With GGA-PBEsol, we obtain for a (001)-oriented surface of AgTaS₃ (Pnma, No. 62) (d_slab = 12.3 Å) a ⟨dNN⟩ of 2.361 Å, a film thickness (nucleus to nucleus) of 10.26 Å and a shortest interatomic distance of 2.241 Å.